Task: estimate the r2SCAN+rVV10 on r2SCAN geometries result for an extra Mo atom in organosilicate glass (SiCOH) with CH2 as a quarter of its bridges (charge 0, mean over cells' lowest sites) (remark: not checked against measurements; the glass is a bond-switching model).
Answer: E_sol vs. isolated Mo atom -1.47 eV

Q: What does r2SCAN give for one F atom captured by the Ta monovacancy in TaB2 [#191] (F coordinated by 1 B, host B off-site, including the vacancy formation energy, μ_F from F2(g), μ_Ta of elemental Ta) (remark: not checked against measurements; the real crystal is probably full of vacancies, unlike this ideal one)?
A: The E_sol (no ZPE) is -0.29 eV and the zero-point-corrected energy of solution ΔE_sol is -0.22 eV.

Task: estimate the r2SCAN+rVV10 on rescaled r2SCAN geometries result for boron in an interstitial position in Ti2AlN [#194] (most favorable B site, 3 Al + 6 Ti coordination, μ_B = μ(α-rhombohedral B)) (remark: not checked against measurements).
Answer: E_sol (no ZPE) 0.77 eV

Task: estimate the PBEsol on r2SCAN geometries result for an Zr atom dissolved interstitially in amorphous W39Si23N38 (atom relaxed after insertion at the largest voids, unweighted mean over sites) (remark: not checked against measurements; a learned potential made the glass; the glass settled further at some sites).
Answer: solution energy with respect to elemental bulk Zr -2.24 eV

Q: What does r2SCAN give for yttrium substituting for molybdenum in Mo3Si [#223] (Δμi ≤ 0 and vacancy E_f ≥ 0 as the only bounds on the rich limits, no limits from other compounds) (remark: not checked against measurements)?
A: The heat of solution of bulk yttrium at the Mo-rich limit is 1.77 eV and the heat of solution of bulk yttrium at the Si-rich limit is 1.33 eV.

Q: What does r2SCAN give for an Pd atom dissolved interstitially in amorphous Ru70Ta30 (atom relaxed after insertion at the largest voids, unweighted mean over sites) (remark: not checked against measurements; a learned potential made the glass)?
A: The solution energy with respect to elemental bulk Pd is 0.25 eV.

Q: What does r2SCAN give for tin substituting for aluminum in RhAl [#221] (Δμi ≤ 0 and vacancy E_f ≥ 0 as the only bounds on the rich limits, no limits from other compounds) (remark: not checked against measurements)?
A: The heat of solution of bulk tin at the Rh-rich limit is 0.22 eV and the heat of solution of bulk tin at the Al-rich limit is 2.01 eV.

Task: estimate the optB86b-vdW on r2SCAN geometries result for interstitial K in Ta4N5 [I4/m] (remark: not checked against measurements).
Answer: K defect formation energy (reference: elemental bulk K) 3.82 eV